First-principles data

We ran CCSD(T)//ωB97X-D3(BJ) on the gas-phase dissociative electron attachment e⁻ + IrO2F2 → IrO2F + F⁻ (remark: not checked against measurements; some of this molecule's thresholds have a large triples correction) and found that its minimum energy thermochemically required for the reaction at 0 K is -1.47 eV. We ran B2GP-PLYP-D3(BJ)//ωB97X-D3(BJ) on the Mg(NH2) + Br⁻ channel of DEA to gaseous MgBr(NH2) (remark: not checked against measurements) and found that its minimum energy thermochemically required for the reaction at 0 K is 0.96 eV. When the gas-phase dissociative electron attachment e⁻ + Si(CH2Ph)Cl3 → SiCl3⁻ + CH2Ph is calculated with ωB97M-V//ωB97X-D3(BJ) (remark: not checked against measurements), the minimum energy thermochemically required for the reaction at 0 K is 0.52 eV. We ran r2SCAN-D4//ωB97X-D3(BJ) on the gas-phase dissociative electron attachment e⁻ + Ge(OH)(hfac) → Ge(hfac) + OH⁻ (hfac: hexafluoroacetylacetonato) (remark: not checked against measurements) and found that its minimum energy thermochemically required for the reaction at 0 K is 2.10 eV. When the GaH(NiPr2)⁺ + H + 2e⁻ channel in electron ionization of gaseous GaH2(NiPr2) is calculated with B2GP-PLYP-D3(BJ)//ωB97X-D3(BJ) (remark: not checked against measurements), the minimum energy thermochemically required for the reaction at 0 K is 9.23 eV. We ran B2GP-PLYP-D3(BJ)//ωB97X-D3(BJ) on the fragmentation of an isolated Mo(CO)2(N2) molecule into Mo(CO)(N2)⁻ and CO upon electron attachment (remark: not checked against measurements; the double hybrid and the other functionals disagree; a ground state's spin is unsure) and found that its minimum energy thermochemically required for the reaction at 0 K is 2.13 eV. We ran PBE0-D3(BJ)//ωB97X-D3(BJ) on the gas-phase dissociative electron attachment e⁻ + InMe2(GeH3) → InMe2 + GeH3⁻ (remark: not checked against measurements) and found that its minimum energy thermochemically required for the reaction at 0 K is 1.00 eV. When the gas-phase ion-pair formation e⁻ + NEt2 → NEt⁺ (rearranged) + C2H5⁻ + e⁻ (parent molecule: diethylaminyl radical) is calculated with B2GP-PLYP-D3(BJ)//ωB97X-D3(BJ) (remark: not checked against measurements), the minimum energy thermochemically required for the reaction at 0 K is 10.28 eV. We ran PBE0-D3(BJ)//ωB97X-D3(BJ) on the gas-phase ion-pair formation e⁻ + NHF → NF⁺ + H⁻ + e⁻ (remark: not checked against measurements) and found that its minimum energy thermochemically required for the reaction at 0 K is 14.88 eV. When the reaction GaFI2(g) + e⁻ → GaFI⁺(g) + I⁻(g) + e⁻ is calculated with B2GP-PLYP-D3(BJ)//ωB97X-D3(BJ) (remark: not checked against measurements), the minimum energy thermochemically required for the reaction at 0 K is 8.02 eV. When the gas-phase dissociative electron attachment e⁻ + Ga(NHMe) → Ga⁻ + NHMe is calculated with CCSD(T)//ωB97X-D3(BJ) (remark: not checked against measurements; an atom's spin-orbit lowering may be too small), the minimum energy thermochemically required for the reaction at 0 K is 3.14 eV. We ran ωB97M-V//ωB97X-D3(BJ) on the gas-phase ion-pair formation e⁻ + GaF3(OMe2) → GaF2(OMe2)⁺ + F⁻ + e⁻ (remark: not checked against measurements) and found that its minimum energy thermochemically required for the reaction at 0 K is 9.24 eV. We ran B2GP-PLYP-D3(BJ)//ωB97X-D3(BJ) on the gas-phase dissociative ionization e⁻ + TiCpH2 → TiH2⁺ (rearranged) + Cp + 2 e⁻ (remark: not checked against measurements) and found that its minimum energy thermochemically required for the reaction at 0 K is 11.05 eV. When the gas-phase dissociative ionization e⁻ + dmbd → CH3C(CH2)C(CH2)2 + H⁺ + 2 e⁻ (parent molecule: 2,3-dimethyl-1,3-butadiene) is calculated with r2SCAN-D4//ωB97X-D3(BJ), the minimum energy thermochemically required for the reaction at 0 K is 17.20 eV. When the gas-phase dissociative electron attachment e⁻ + GeMe2(tBu) → GeMe(tBu)⁻ + CH3 is calculated with ωB97M-V//ωB97X-D3(BJ) (remark: not checked against measurements), the minimum energy thermochemically required for the reaction at 0 K is 1.43 eV. When the reaction ZrCl3(NC4H8)(g) + e⁻ → ZrCl3⁺(g) + NC4H8(g) + 2e⁻ (ligand: pyrrolidino) is calculated with ωB97M-V//ωB97X-D3(BJ) (remark: not checked against measurements), the minimum energy thermochemically required for the reaction at 0 K is 11.68 eV. We ran CCSD(T)//ωB97X-D3(BJ) on dissociative electron capture by gaseous SeHCl to give SeCl⁻ and atomic hydrogen (remark: not checked against measurements) and found that its minimum energy thermochemically required for the reaction at 0 K is 0.58 eV. We ran PBE0-D3(BJ)//ωB97X-D3(BJ) on the GeHFCl + F⁺ + 2e⁻ channel in the electron ionization of gas-phase GeHF2Cl (remark: not checked against measurements) and found that its minimum energy thermochemically required for the reaction at 0 K is 22.63 eV. We ran B2GP-PLYP-D3(BJ)//ωB97X-D3(BJ) on the gas-phase dissociative electron attachment e⁻ + PbMe → Pb⁻ + CH3 (remark: not checked against measurements) and found that its minimum energy thermochemically required for the reaction at 0 K is 1.14 eV. When the gas-phase dissociative ionization e⁻ + InBr3(thf) → InBr2(thf) + Br⁺ + 2 e⁻ (thf: tetrahydrofuran) is calculated with PBE0-D3(BJ)//ωB97X-D3(BJ) (remark: not checked against measurements), the minimum energy thermochemically required for the reaction at 0 K is 15.14 eV. When the gas-phase dissociative electron attachment e⁻ + AlMe2(CH2SiMe3) → AlMe(CH2SiMe3) + CH3⁻ is calculated with r2SCAN-D4//ωB97X-D3(BJ) (remark: not checked against measurements), the minimum energy thermochemically required for the reaction at 0 K is 3.40 eV. We ran r2SCAN-D4//ωB97X-D3(BJ) on the gas-phase dissociative electron attachment e⁻ + ZnMe(hfac) → Zn(hfac)⁻ + CH3 (hfac: hexafluoroacetylacetonato) (remark: not checked against measurements) and found that its minimum energy thermochemically required for the reaction at 0 K is 0.70 eV. When the YO⁺ + OH⁻ channel in the electron-impact ion-pair dissociation of gas-phase YO(OH) is calculated with PBE0-D3(BJ)//ωB97X-D3(BJ) (remark: not checked against measurements), the minimum energy thermochemically required for the reaction at 0 K is 9.00 eV. We ran ωB97M-V//ωB97X-D3(BJ) on the GeBr2⁺ + H + 2e⁻ channel in electron ionization of gaseous GeHBr2 (remark: not checked against measurements) and found that its minimum energy thermochemically required for the reaction at 0 K is 10.95 eV.